Calculated properties

1. amorphous Si3N4 with 4.3 NH2 and 4.3 NH per nm², hexamethyldisilazane adsorbed, 1.16 nm² cell: transition-state theory on HSE06-D3(BJ)//r2SCAN+rVV10 (remark: not checked against measurements; one patch of a glass that a learned potential made; the slab has a lower form) molecular desorption activation energy from the local Arrhenius slope at 250 °C 0.86 eV, log10 of the rate coefficient for molecular desorption in s⁻¹ at 150 °C 7.9, log10 of the rate coefficient for molecular desorption in s⁻¹ at 250 °C 9.9, log10 of the rate coefficient for molecular desorption in s⁻¹ at 350 °C 11.2, log10 of the rate coefficient for molecular desorption in s⁻¹ at 450 °C 12.2
2. bare W(110), butylphosphonic acid adsorbed, 1.13 nm² cell: transition-state theory on r2SCAN+rVV10 molecular desorption activation energy from the local Arrhenius slope at 250 °C 1.98 eV, log10 of the desorption prefactor of the molecularly adsorbed species in s⁻¹ at 250 °C 19.5, log10 of the rate coefficient for molecular desorption in s⁻¹ at 150 °C -4.1, log10 of the rate coefficient for molecular desorption in s⁻¹ at 250 °C 0.4, log10 of the rate coefficient for molecular desorption in s⁻¹ at 350 °C 3.4, log10 of the rate coefficient for molecular desorption in s⁻¹ at 450 °C 5.6